Calculated properties

When Nb2S2SeTe (space group P3m1) (P3m1 order with 31% unlike pairs) is calculated with MACE-MPA-0 (machine-learned potential) (remark: doubtful: it includes the strain energy of another functional's geometry), the energy per atom referenced to the P3m1-ordered phase with 23% unlike pairs is -19.20 meV per atom.